First-principles data

Q: What does LAK on r²SCAN geometries give for a Ga atom (bonded to 5 O; to 4 O without the defect; 3.93 Å from the defect) at interstitial H (charge -1; as a hydroxyl; nearest metals Zn at 2.4 Å, In at 2.6 Å, In at 2.6 Å, Zn at 2.8 Å and In at 3.2 Å) in InGaZnO4 in the amorphous state (remark: such values missed their lab check; a learned potential made the glass; it may ionize in a larger cell; metals trap two of the electrons, and in HSE06 such forms are almost never as stable as charge +1; includes a lasting rearrangement of the glass; the sign means little, as η is near 1)?
A: The quadrupole coupling C_Q of ⁷¹Ga is -17.4 MHz.